Formula  Space group  System  Functional  Remark  Result
a-InGaZnO (In:Ga:Zn = 5:1:6)  -  In atom (bonded to 4 O; to 6 O without the defect; 2.52 Å from the defect) at interstitial H (charge -1; as a hydroxyl; nearest metals Zn at 2.4 Å, Zn at 2.5 Å, In at 2.5 Å, Zn at 2.5 Å and In at 2.9 Å)  HSE06 on r2SCAN geometries  such values missed their lab check, which had only other elements; a learned potential made the glass; metals trap two of the electrons, and in HSE06 such forms are almost never as stable as charge +1; includes a lasting rearrangement of the glass  nuclear quadrupole interaction constant C_Q(¹¹⁵In) 225 MHz
a-InGaZnO₄ (low density, 5.53 g/cc)  -  O atom (bonded to 2 In and 1 Zn; 3.09 Å from the defect) at an O vacancy holding one H (charge +1; as H on metal; the missing O was bonded to 4 In; nearest metals In at 2.2 Å, In at 2.3 Å, In at 2.5 Å, In at 2.5 Å and Ga at 3.5 Å)  LAK on r2SCAN geometries  such values missed their lab check; a learned potential made the glass  C_Q(¹⁷O) 4.78 MHz
clean molybdenum (110) surface  -  reaction GaCl3 → GaCl2* + Cl* at a full inhibitor layer of aniline (bound by aniline → C6H6N* + ½ H2; 2.6 per nm²), less one molecule per cell,, 10 Pa gas pressure, 1.54 nm² cell  transition-state theory on optB88-vdW//r2SCAN+rVV10  not checked against measurements; from a constrained structure, not a true saddle; the top may be a constrained point on the way into the layer; with estimated vibrations  log10 of the rate constant from the adsorbed state in s⁻¹ at 250 °C -0.8
pair of neutral Pt and Hg atoms in vacuum  -  lowest electronic state found, relative to the separated-atom limit  scalar-relativistic r2SCAN  not checked against measurements  interaction energy ΔE_int at 1 Å 361.9 eV; interaction energy ΔE_int at 1.1 Å 231.9 eV
gas-phase dissociative electron attachment e⁻ + MeOCH2CH2OMe → CH3OCH2CH2OCH2 + H⁻  -  parent molecule: 1,2-dimethoxyethane  B2GP-PLYP-D3(BJ)//ωB97X-D3(BJ)  not checked against measurements  0 K thermochemical threshold energy 3.49 eV
amorphous Si₃N₄ with 4.3×10¹⁴ cm⁻² NH₂ and 4.3×10¹⁴ cm⁻² NH  -  reaction [C5HF6O2]* + Mo(CO)6 → [C5HF6O2]Mo(CO)5* + CO at a full inhibitor layer of hexafluoroacetylacetone (enol) (bound by Hhfac + NH2* → C5HO2F6* + NH3; 1.7 per nm²), less one molecule per cell,, surface cell area 1.16 nm²  r2SCAN+rVV10  not checked against measurements; its edge-sharing tetrahedra may be unusually reactive; one patch of a glass that a learned potential made; the slab has a lower form  apparent activation energy relative to the separated reactants 0.78 eV; activation barrier from the adsorbed state 1.50 eV; reaction energy before product desorption, relative to the separated reactants 0.32 eV; net reaction energy with reactants and products at infinite separation 0.52 eV
hydroxylated α-cristobalite SiO₂(101) (single silanols, 4.9 OH/nm²)  -  band of the O-H stretch of weakly hydrogen-bonded OH bonded to Si (the lower in wavenumber of 2 such; one mode per cell) at the reacting site before the step O-HfCl3* + N2H4 → O-HfCl2(NHNH2)* + HCl (earlier: HfCl4 binds at O-H and loses Cl as HCl), 1.6 nm² surface cell  GGA-PBEsol  such values missed their lab check in r2SCAN+rVV10  vibrational frequency in the harmonic approximation 3441 cm-1
Ti₂GaN  P6₃/mmc  geometry optimized at the r²SCAN level  GGA-PBEsol  -  a-axis ρ₀λ figure of merit in the constant-mean-free-path approximation 17.1 ×10⁻¹⁶ Ω m²; ρ₀λ product along c (constant mean free path approximation) 14.3 ×10⁻¹⁶ Ω m²; resistivity times electron mean free path (same λ for all states, from the directional mean of the conductivity) 16.1 ×10⁻¹⁶ Ω m²